Simulation summary

Hf2TiGeO8 [P2], neutral germanium on the hafnium site (site 2 of 2), 36-atom supercell by HSE06 => theoretical largest E_g near the Fermi energy 4.679 eV, theoretical energy gap between occupied and unoccupied states 4.679 eV
(110)-oriented wolframite-type scandium niobate surface, film thickness 3.7 Å by HSE06 => electron affinity χ 3.0 eV
Sr2Ca3LaTe6 (strontium calcium lanthanum telluride) [C2/m], neutral tellurium vacancy defect (next to 3 Ca and 3 Sr), relative to the pure elements, supercell of 36 atoms by HSE06 (remark: doubtful: it includes the strain energy of another functional's geometry) => energy of formation 4.4 eV
(100)-oriented CaNiCN surface [P4/nmm], film thickness 8.6 Å by PBEsol => electron work function 3.0 eV
BaSrZn2Sn2 [P-3m1] by PET-OMAD-S (machine-learned potential) (remark: without LO-TO splitting) => maximum zone-center phonon frequency (no LO-TO splitting) 185 cm⁻¹
SrSiO3 [Pm-3m], Ca substituting for Sr, 1 in 8 by vdW-DF-cx => ΔE_sub -0.3 eV
indium phosphate [I41/amd], substitutional lead impurity at the indium site, 1-in-8 replacement by r2SCAN => theoretical largest E_g near the Fermi energy 2.155 eV, theoretical energy gap between occupied and unoccupied states 0.305 eV; vs measured: undoped InPO4 (orthorhombic, Cmcm): band gap 4.5 eV
chalcopyrite zinc silicon arsenide [I-42d] by LDA (remark: doubtful: it includes the strain energy of another functional's geometry) => formation energy -0.2 eV per atom; vs measured: formation enthalpy -92.9 kJ/mol
MgIrRhAl intermetallic [F-43m] by HSE06 (remark: doubtful: it includes the strain energy of another functional's geometry) => formation energy -1.0 eV per atom
AgFeZr2F11 [C2/m], Hf substituting for Zr, 1 in 4 by mBEEF => net spin magnetization integrated over the cell 8 μB, maximum atom-resolved spin moment 3.745 μB
PtPdTe4 [C2/m], (110) surface, 11.9 Å film by PBEsol => electron work function 4.8 eV
La4SbN2 [P21/m], neutral antimony vacancy defect, relative to the pure elements, supercell of 28 atoms by r2SCAN => energy of formation 3.7 eV